Calculated properties

a Σ13(134) grain boundary in Mo with C in hole 1 by PET-MAD (a learned potential) => segregation energy normalized by the number of defects -1.56 eV, grain boundary energy per unit area 0.755 J m-2, excess volume V_ex 0.210 Å
S-decorated Ru (10-12) grain boundary (interstitial site 2 + tight substitutional site) by PET-MAD (a learned potential) => segregation energy normalized by the number of defects -0.874 eV, excess volume V_ex 1.61 Å
Cu Σ13(134) GB with interstitial C at site 1 and substitutional C at the small-volume site by PET-MAD (a learned potential, grain ang: 16) => segregation energy normalized by the number of defects -1.09 eV, grain boundary energy per unit area -0.158 J m-2, excess volume V_ex 0.520 Å
Σ13(134) grain boundary in Mo with O in hole 2 and O in hole 3 and O for its roomy atom by PET-MAD (a learned potential) => segregation energy normalized by the number of defects -2.28 eV, excess volume V_ex 1.21 Å
Σ17(223) grain boundary in Cu with substitutional S at the loose site by DFT (r2SCAN) => segregation energy normalized by the number of defects -0.274 eV, grain boundary energy per unit area 0.554 J m-2, excess volume V_ex 0.782 Å, grain boundary specific resistivity 0.5101 fΩ m²
C-doped Ru (21-30) grain boundary (dopant at interstitial position 1, cell enlarged 2-fold) by DFT (r2SCAN) => segregation energy normalized by the number of defects -1.37 eV, grain boundary energy per unit area 1.51 J m-2, excess volume V_ex 0.349 Å, grain boundary specific resistivity 0.6531 fΩ m²
Mo Σ5(210) GB with C_i (site 3) + S_Mo (tight site) by DFT (r2SCAN) => segregation energy normalized by the number of defects -2.32 eV, grain boundary energy per unit area -1.10 J m-2, excess volume V_ex 1.01 Å, grain boundary specific resistivity 1.350 fΩ m²
a Σ11(113) grain boundary in Cu with O in hole 1, in a 3-fold cell by LDA (Quantum ESPRESSO, on a learned potential's structure) => segregation energy normalized by the number of defects -0.818 eV, grain boundary energy per unit area -0.0378 J m-2
a (11-22) grain boundary in Ru with C in hole 2 and S for its roomy atom by PET-MAD (a learned potential) => segregation energy normalized by the number of defects -0.385 eV, grain boundary energy per unit area 0.0144 J m-2, excess volume V_ex 0.944 Å
a Σ27(115) grain boundary in Cu with its roomy atom taken out by PET-MAD (a learned potential) => segregation energy normalized by the number of defects -0.102 eV, grain boundary energy per unit area 1.82 J m-2, excess volume V_ex 1.01 Å
(20-23) Ru GB with O solute in interstitial void 3 by LDA (Quantum ESPRESSO, on a learned potential's structure) => segregation energy normalized by the number of defects -1.01 eV
a Σ17(410) grain boundary in Mo with its tight atom taken out by PET-MAD (a learned potential, grain ang: 18, relaxed ang: 14) => segregation energy normalized by the number of defects -2.58 eV, grain boundary energy per unit area 1.86 J m-2, excess volume V_ex 0.175 Å
a (10-15) grain boundary in Ru with O in hole 2 and C for its roomy atom and O for its tight atom by PET-MAD (a learned potential) => segregation energy normalized by the number of defects -0.761 eV, grain boundary energy per unit area 0.571 J m-2, excess volume V_ex 0.810 Å
(21-30) grain boundary in ruthenium containing a monovacancy at its compressed site by r2SCAN (our DFT code, relaxing) => segregation energy normalized by the number of defects -2.70 eV, grain boundary energy per unit area 1.97 J m-2, excess volume V_ex 0.297 Å, grain boundary specific resistivity 0.6009 fΩ m²
Σ = 3 (112) boundary in molybdenum with two S_Mo defects per 3× cell (one at the large-volume site, one at the small-volume site) by PET-MAD (a learned potential) => segregation energy normalized by the number of defects -0.903 eV, grain boundary energy per unit area -0.206 J m-2, excess volume V_ex 0.798 Å
Σ5(310) Cu GB interstitially co-doped with O at position 1 and S at position 2 by PET-MAD (a learned potential) => segregation energy normalized by the number of defects -1.10 eV, grain boundary energy per unit area -0.806 J m-2, excess volume V_ex 1.38 Å